Computed values

| formula | space group | system | method | remark | result | experiment |
|---|---|---|---|---|---|---|
| Br₄Cs₃La₃Si₂ | #9 | using the Cs₃La₃Si₂I₄ cell parameters | DFT (r2SCAN) | - | calculated lowest direct bandgap 0.854 eV | - |
| Ge₄NbTi₃ | #47 | - | DFT-PBEsol | - | atomic volume 15.8 Å³/atom | - |
| Al₁₀NbTi₂W₃ | #99 | under biaxial strain of +3% in the (110) plane, other dimensions fixed | PET-OMAD-S (machine-learned potential) | - | strain-induced change in total energy 27.78 meV per atom; mean in-plane normal stress in the tension-positive convention 9.017 GPa | - |
| AlBN₂ | #38 | - | DFT (LDA) | - | calculated band gap 2.59 eV | - |
| Fe₂Mn | #164 | biaxial ε∥ = -1%, (0001) plane | DFT (r2SCAN) | - | magnetization M 1.89 μB/atom | - |
| AlMo₄S₈ | #216 | - | WC | doubtful: the smearing may have much effect on the result | magnetization M 0.00 μB/atom | - |
| ordered Ge₀.₁Si₀.₉ | #119 | -1.6% strain applied along the [100] axis | Tersoff (force field) | - | strain-induced change in total energy 2.258 meV per atom; axial stress under uniaxial loading (tensile positive) -2.208 GPa | - |
| GeSi₂ | #156 | -3% strain applied along the [0001] axis | DFT-PBE | - | strain-induced change in total energy 10.12 meV per atom; axial stress under uniaxial loading (tensile positive) -4.995 GPa | - |
| AlCu | #221 | - | DFT-PBE | - | formation enthalpy -0.15 eV atom⁻¹ | AlCu (η2, C2/m): formation enthalpy -39.9 kJ/mol |
| As₅In₆P | #6 | +3% shear deformation between [001] and [100] | GFN1-xTB (tight binding) | - | strain-induced change in total energy 0.971 meV per atom; shearing stress 0.380 GPa | - |
| Co3Pd2Si10 | C2/m | - | DFT-PBE | doubtful: it includes the strain energy of another functional's geometry | formation enthalpy -0.36 eV atom⁻¹ | - |
| InSn | #227 | - | DFT-PBE | doubtful: the k-mesh, or the interpolation on it, may be too coarse | D(E) averaged from about 0.4 eV below to about 0.4 eV above EF 0.466 states/eV per atom | - |
| H₃VZr | #63 | - | MACE-MPA-0 (machine-learned potential) | doubtful: it relaxed to a cell whose proportions differ from the given one's by over 8% | wavenumber of the lowest-lying optical phonon at the Brillouin zone centre (negative if imaginary) 96.24 cm^-1 | - |
| CGe₂Si | #115 | under biaxial strain of +2% in the (100) plane, other dimensions fixed | optB86b-vdW | - | D(E) averaged from about 0.2 eV below to about 0.2 eV above EF 0.077 states/eV per atom; strain-induced change in total energy 10.21 meV per atom; mean in-plane normal stress in the tension-positive convention 4.782 GPa | - |
| tetragonal barium titanium oxide | - | +1.6% strain along [001], no Poisson relaxation | hybrid DFT (HSE06) | - | calculated lowest direct bandgap 3.856 eV | unstrained BaTiO3 (tetragonal, P4mm): smallest direct gap 3.13 eV (single crystal, 298 K, from k^2 extrapolation, optical absorption edge) |
| ordered SnS₀.₅Se₀.₅ | - | free-standing 2D crystal | DFT-PBEsol | - | E_vac − E_CBM 3.35 eV | - |
| hafnium trisulfide | - | free-standing 2D crystal, using the TiS₃ cell parameters | DFT-PBEsol | - | E_vac − E_VBM 5.29 eV | - |
| CoPt₂Si₆ | #164 | - | PET-OMat-S (machine-learned potential) | - | bulk elastic modulus 150 GPa | - |
| HfLaNaO₆Pb | #216 | - | LAK | doubtful: it includes the strain energy of another functional's geometry | formation enthalpy -2.60 eV atom⁻¹ | - |
| N₂VW | #156 | - | DFT (LDA) | - | atomic volume 10.8 Å³/atom | - |
| Be₂MgP₂ | #164 | - | SCAN | - | atomic volume 14.2 Å³/atom | - |
| Pb₅S₂SeTe₂ | #160 | - | DFT (LDA) | doubtful: the gap is so narrow that the bands may be inverted | hole effective mass (harmonic mean over directions) 0.658 m0 | - |
| HfTiSn3S5Se5 | P3m1 | -2.25% biaxial strain in the (0001) plane, other dimensions held | PBE0 | doubtful: it includes the strain energy of another functional's geometry | strain-induced change in total energy 24.49 meV per atom | - |
| AsIn₄NSb₂ | #160 | - | MACE-MPA-0 (machine-learned potential) | without LO-TO splitting | ω_max(Γ) 488 cm^-1 | - |